First-principles data

PBE+U run on tetragonal AgF4KMn (space group No. 123) finished: lattice constant a = 4.219 Å, lattice constant c = 12.88 Å
GAM run on SrCaCoMoO6 (space group P4/n) (remark: doubtful: it includes the strain energy of another functional's geometry) finished: energy relative to the I-4 order = 1.224 meV/atom
HSE06 run on trigonal Cd2Hg2SeTe3 (space group No. 156) finished: volume = 33.8 Å³/atom
HSE06+D3(BJ) run on monoclinic C8H8BrNSe2 (space group No. 4), at 2 GPa (remark: doubtful) finished: hole mass (harmonic mean over directions) = 2.116 m_e
TASK run on tetragonal Bi4Pt4Ti3 (space group No. 121), (100) biaxial strain, ε = -2% finished: computed smallest direct gap = 1.174 eV
r2SCAN run on triclinic Br6GaK (space group No. 1), in the unit cell of RbGaBr6 (remark: doubtful) finished: electron effective mass = 2.18 m_e
PET-OMat-S (machine-learned potential) run on Pt5CuZn4 (space group P4/mmm) finished: elastic constant C44 = 80.60 GPa, Poisson's ratio (Hill average) = 0.342, longitudinal speed of sound in a polycrystal = 4.145 km/s, transverse speed of sound in a polycrystal = 2.031 km/s, elastic Debye temperature = 278.9 K
r2SCAN run on SrGaSiH (space group P3m1) (remark: doubtful: two programs disagree under PBEsol) finished: hole mass (harmonic mean over directions) = 1.064 m_e
PBEsol run on trigonal C4MoSiZr2 (space group No. 156) finished: density of states within about 0.2 eV of the Fermi level = 0.392 states/eV per atom
r2SCAN run on orthorhombic As2GeTi4Zr2 (space group No. 38), (001) biaxial strain, ε = +1% finished: longest distance from Ge to its first shell of neighbours = 3.041 Å, strain normal to the (001) plane = -0.810 %
WC run on Ca2CuO3 (space group Immm), at 10 GPa finished: density of states within about 0.2 eV of the Fermi level = 0.113 states/eV per atom
HSE06+BSE run on orthorhombic C2H10N2O5 (space group No. 18), (100) biaxial strain, ε = +2.4% finished: binding energy of the lowest direct exciton = 3.060 eV